DFT results

InScSe2Te (space group R3m) / PET-OMat-S+D3(BJ) (machine-learned potential) / ΔHf -0.92 eV atom⁻¹
PtGe2 (space group P6/mmm) / WC / near-Fermi-level density of states (DOS, window half-width ≈ 0.2 eV) 0.668 states/eV per atom / average band velocity magnitude at EF 6.178 10⁵ m/s
ZrNbSr2O6 (space group P4/mmm), at p = 10 GPa / PET-OMat-S (machine-learned potential) / V/N 13.4 Å3/atom
SnIn3Cu4 (space group Pmm2), +1.2% strain applied along the [001] axis / PBE (remark: doubtful) / energy relative to the unstrained structure 0.707 meV atom⁻¹
WMo2S4Se2 (space group Cm), -0.75% uniaxial strain along [010] / PBE+D3(BJ) / lattice constant a 12.44 Å / lattice parameter b 3.174 Å / unit cell dimension c 9.623 Å / crystal density 6.775 g/cm^3 / mean distance to the closest neighbouring atom 2.425 Å / minimum first-shell coordination distance d_min of Mo 2.391 Å
Co6FeMn (space group P4/mmm) / PET-OMat-S (machine-learned potential) / incompressibility 98 GPa
ZnBe3O3Se (space group Pm), -0.75% strain applied along the [100] axis / PBE / energy relative to the unstrained structure 0.010 meV atom⁻¹ / uniaxial stress (tension positive) -0.271 GPa
Ni2Th (space group Fd-3m) / PBEsol / incompressibility 149 GPa